DFT results

PBEsol ΔSCF on r²SCAN+rVV10 geometries gives a C atom (bonded to 2 H, N and C; one of 3 alike) of intact adsorbed NEt3 on OH-terminated amorphous HfO2 (6.7 OH nm⁻²) (surface coverage 0.84 nm⁻²) (remark: not checked against measurements; one small patch, and a learned potential made the glass) a core-level C 1s binding-energy shift (relative to C bonded to 2 H, N and C in gaseous NEt3) of -1.10 eV.

B2GP-PLYP-D3(BJ)//ωB97X-D3(BJ) gives gaseous Mn(CO)4⁺ (quintet, cation of: tetracarbonylmanganese) (remark: the singlet is spin-contaminated, so the true gap may differ much; a ground state's spin is unsure) an electronic energy of the singlet relative to the quintet of 0.12 eV.

ωB97M-V//ωB97X-D3(BJ) predicts that the gas-phase dissociative ionization e⁻ + SeEtCl → SeCl + C2H5⁺ + 2 e⁻ (remark: not checked against measurements) has a thermochemical threshold energy at 0 K of 10.56 eV.

RPBE on rescaled rev-vdW-DF2 geometries predicts that inward diffusion of N at the Cu(100) surface (1.7 N atoms/nm², from its most stable site up to 2.15 Å deep to that 2.15 to 4.3 Å deep) has an overall barrier (without zero-point energy) of 0.48 eV.

scalar-relativistic CCSD(T) gives a single gas-phase pair of neutral H and Br atoms (zero of energy at infinitely separated atoms, lowest electronic state obtained) (remark: not checked against measurements) an interaction energy (1.2 Å apart) of -3.143 eV.

RPBE//r²SCAN+rVV10 gives the etch step Cl2(g) → Cl (near the surface, with no covalent bond to it) + Cl (on its neighbour Ge), with the surface's Ge-Ge parted (the first reaction of Cl2 near the Ge-Ge back bond of (*Ge)3GeCl) on Ge(111), with one Cl on each top Ge atom (1.25 nm² cell) (remark: not checked against measurements; its electronic state is in doubt) a reaction energy (from the separated reactants to the product) of 1.81 eV.

rev-vdW-DF2 on r²SCAN+rVV10 geometries gives the reaction P-O + HF → P-F + H-O of one molecule with one P-O bond in BPSG oxide with atomic ratios B/Si = 3/14 and P/Si = 2/14 (simulation cell Si28B6P4O75) (arithmetic mean across 3 typical bonds) (remark: the same calculation in r2SCAN+rVV10 missed its lab check on reaction energies; the glass is a bond-switching model) a reaction energy (from the free gas and the empty glass, negative if favourable) of 0.06 eV.

ωB97M(2)//PBE0-D3(BJ) gives the gas-phase reaction ZrCl3(OSiMe3) → ZrCl3 + OSiMe3 (remark: not checked against measurements) a bond dissociation enthalpy at 298 K of 565.3 kJ/mol.

harmonic transition-state theory on RPBE//rev-vdW-DF2 gives CH3C(O)CHCCH2(ads) → CH3C(O)CHCCH(ads) + H(ads) on the Mo(321) surface a log10 of the forward rate constant in s⁻¹ (200 °C) of 11.2, a log10 of the forward rate constant in s⁻¹ (300 °C) of 11.6, a log10 of the forward rate constant in s⁻¹ (400 °C) of 11.9, a log10 of the backward rate constant in s⁻¹ (300 °C, per site at unit coverages) of -0.2 and a log10 of the reaction probability per collision from the gas (300 °C) of 0.0.

RPBE//rev-vdW-DF2 gives *AlF → *Al + *F on the mixed Al/Ni-terminated NiAl(110) surface an activation barrier from the adsorbed reactant of 1.47 eV and an energy of the transition state relative to the gas-phase reactant of -0.45 eV.

HSE06 + Boltzmann transport with a constant relaxation time predicts that rhodium bismuth sulfide (Rh3Bi2S2) (C2/m, no. 12) (structure relaxed with r2SCAN, axes chosen so that a > b > c) (remark: the same calculation in r2SCAN missed its lab check on Hall coefficients for a constant mean free path; a component's sign depends on the scattering that is assumed; so anisotropic that a polycrystal's value can lie far from the mean) has an ordinary weak-field Hall coefficient at 295 K (negative if electron-like) (averaged over directions) of 1.85 ×10⁻¹⁰ m³/C.

HSE gives an O vacancy near the interface of amorphous HfO2 on amorphous Al2O3 (0.5 Å into the amorphous HfO2 from interface 2, at a site bonded to 1 Al + 3 Hf) (remark: one site in one model; a metastable level; this method missed its lab check; includes rebonding) a vertical level above valence band of amorphous HfO2 (charge -1 to 0) of 3.27 eV, a relaxation energy after the vertical transition (charge -1 to 0) of 1.55 eV and a mass-weighted displacement ΔQ between the charge states (0/-1) of 10.4 amu^½ Å.